Formula & Space group & System & Theory & Remark & Result \\
\hline
the reaction Ni(dmap)2* → Ni(dmap)* + dmap* on Ni/Si-terminated NiSi(111) precovered with 2.6 Si per nm² & - & 1.54 nm² cell, dmap: 1-dimethylamino-2-propoxide & r2SCAN+rVV10//rev-vdW-DF2 & the same calculation in rev-vdW-DF2 missed its lab check on clean surfaces' barriers; the path may rise further; only an estimate, as no saddle converged & activation energy (E$_a$) relative to the adsorbed reactant state 0.11 eV; transition-state energy referenced to the vapor-phase reactant -1.94 eV \\
HfSiO$_4$ & I4$_1$/amd, tetragonal & F$_{O}$–V$_{O}$ pair, charge -2, spin 1/2, about Cs symmetry, nucleus: Hf with 7 O at 2.20 to 2.72 Å and 1 Si at 2.51 Å, with the most spin & DD-PBE0 on HSE06 geometries & - & net spin within the atom's Voronoi cell 0.449 electrons \\
copper-doped CdTe (F-43m) with a dopant concentration of 4.5×10²⁰ atoms/cm³ (3.12% of the cadmium replaced) & - & ordered neutral dopants, r2SCAN+rVV10 lattice parameters of the pristine host, spin-orbit coupling neglected & TASK on r2SCAN geometries & the same calculation in HSE06 missed its lab check & doping-induced increase in optical bandgap 0.029 eV \\
W substituting for Al at the Σ3 (111)[1-10] symmetric tilt grain boundary in CsCl-type NiAl & - & segregant areal density 1.76 nm^-2 & PBEsol + Landauer transport & the same calculation in r2SCAN missed its lab check on pure metals' clean boundaries; may not be converged & solute-induced increase in specific grain boundary resistance 0.668 fΩ m²; RA 1.35 fΩ m²; mean electron reflection probability 59.3 %; conductance per area from the Landauer formula 0.4406 ×10¹⁵ S/m² \\
V$_2$N (vanadium nitride) & P-31m, trigonal & Mo$_{V}$ & r²SCAN & not checked against measurements & solution energy of Mo relative to bulk Mo and bulk V 1.22 eV \\
added Pd atom in a-Si$_3$N$_4$ & - & in charge state 0, mean value across supercells & r²SCAN & not checked against measurements; a learned potential made the glass; the guest binds to a flaw of the glass in some cells; the glass settles at the lowest site, which raises the barrier & barrier to diffuse 10 Å from its lowest-energy site 2.89 eV \\
the aqueous cleavage of the Sn-O bond of SnF3-OSi(OH)3 (a cluster model of a silicate of Sn) by water & - & 3 further explicit waters, in pure water, hydrolysis & ωB97M-V/SMD//B3LYP-D4 & this method missed its lab check; the change with temperature is unreliable; the metal has fewer neighbors than in many solids, so may react far more easily than its film; the metal may hold too few waters; ωB97M-V's barriers on metals are below measured ones; forms with a further bridge, which can be much lower, were left out & overall free-energy barrier ΔG‡ (80 °C, largest climb from the reactants or any earlier minimum) 61.4 kJ mol⁻¹; log₁₀(k$_{TST}$/s⁻¹) per bond (pure H₂O, 80 °C) 3.8; overall free-energy barrier ΔG‡ (160 °C, largest climb from the reactants or any earlier minimum) 61.5 kJ mol⁻¹; log₁₀(k$_{TST}$/s⁻¹) per bond (pure H₂O, 160 °C) 5.5 \\
gas-phase abstraction MoH2(EtCp)2 + CH3 → MoH2(cyclo[C(CHCH3)CHCHCHCH])(EtCp) + CH4 & - & - & PBE0-D3(BJ)//ωB97X-D3(BJ) & the same calculation in ωB97M-V missed its lab check on activation energies & H(TS) − H(separated reactants) at 298 K on the doublet (S = 1/2) surface 22.6 kJ mol⁻¹ \\
amorphous In-Ga-Zn oxide (In:Ga:Zn = 2:1:2) & - & Ga atom (bonded to 5 O; 3.83 Å from the defect) at an O vacancy holding one H (charge -1; as H on metal; the missing O was bonded to 2 In and 2 Zn; nearest metals In at 2.0 Å, Zn at 2.0 Å, In at 2.1 Å, Zn at 2.3 Å and Ga at 3.4 Å) & r²SCAN & such values missed their lab check; a learned potential made the glass; it may ionize in a larger cell; metals trap two of the electrons, and in HSE06 such forms are almost never as stable as charge +1; the sign means little, as η is near 1 & gallium-71 quadrupolar coupling C_Q -15.8 MHz; η$_Q$ 0.91 \\
elementary step MoOF$_4$* → MoOF$_3$* + F* on B-covered Mo(110) with 23.2 preadsorbed B atoms per nm² & - & in-plane cell area 1.12 nm² & RPBE//rev-vdW-DF2 & DFT didn't follow the whole path; it binds differently on the clean surface & ΔΔE_TS (covered − clean, each vs. gas phase) 1.90 eV \\
otherwise hydrogen-saturated 2×1 silicon (001) surface & - & band of the Si-B stretch of BH2 bonded to two Si (one mode per cell) at the reacting site after the step BH3(g) → BH2* + H* (at neighbouring atoms of two dimers in one row (bare Si and bare Si)), in-plane cell area of 2.4 nm² & PBEsol & not checked against measurements; the product may have lower forms; rough, from few k-points & IR band intensity per simulation cell (sum over both field directions parallel to the surface) 6.6 km/mol \\
zinc-blende-type AlN alloyed with B and Lu at cation fractions of 4.17% and 4.17%, respectively & - & fully relaxed Al$_{44}$B$_2$Lu$_2$N$_{48}$ supercell, one special quasi-random structure & r2SCAN+rVV10 & - & mean Bader charge on Al atoms 2.49 e; mean Bader charge on Lu atoms 1.90 e; mean Bader charge on B atoms 2.15 e; mean Bader charge on N atoms -2.45 e \\
Sb incorporated in place of trivalent Si (bonded to three Si) near the interface of the HfO$_2$/Si(001) stack & - & distance from interface 1 0.6 Å, within Si, upper (001) face adjoining HfO$_2$ & HISS & one site in one model; shallow levels aren't counted & defect charge stable across the Si bandgap 0.00 e \\
vitreous LaAlO$_3$ & - & reaction La-O + H2 → La-H + H-O of one molecule with one La-O bond, at one 2.4 Å bond picked for a low transition state, with the attacked La bonded to 7 O, and the leaving O to 1 Al and 2 La at angles of 102° and 125° to the bond, with the molecule beside it, before it reacts & r2SCAN+rVV10 & a learned potential made the glass & internuclear distance r between the attacked lanthanum and the leaving oxygen 2.48 Å; La···H separation of the attacked centre and the guest molecule's attacking atom 2.76 Å; distance between the molecule's attacking and transferred hydrogen atoms 0.77 Å; separation between the departing oxygen and the hydrogen being transferred 1.84 Å \\
a-GaZnO (Ga:Zn = 1:2) & - & O atom (bonded to 2 Ga and 2 Zn; 2.98 Å from the defect) at an O vacancy holding one H (charge +1; as H on metal; the missing O was bonded to 2 Ga and 1 Zn; nearest metals Zn at 1.9 Å, Ga at 2.0 Å, Ga at 2.4 Å, Zn at 3.2 Å and Ga at 3.3 Å) & LAK on r2SCAN geometries & such values missed their lab check; a learned potential made the glass; the sign means little, as η is near 1 & C_Q(¹⁷O) -2.30 MHz \\
reaction Ti(N(CH3)2)3(Cp)* → Ti(N(CH3)2)3* + (Cp)* on Si-terminated C54-TiSi2(111) precovered with 3.3 N(CH3)2 per nm² & - & in-plane cell area 1.82 nm² & rev-vdW-DF2 & - & Ti-C bond length in the transition state (breaking bond) 3.21 Å; abs(ν$_{imag}$) at the TS, rigid slab 56 cm^-1; q$_{Bader}$(ads) at the TS -0.04 e; ΔE$_{ZPE}$‡ for the forward reaction -0.03 eV \\